Simulation summary

Compound & Functional & Remark & Reaction energy (each species adsorbed separately) [eV] \\
\hline
MoCl5* + SiH3* → MoCl4* + SiH3Cl* on Mo(110) & rev-vdW-DF2 & this method puts whole depositions too far uphill & -0.37 \\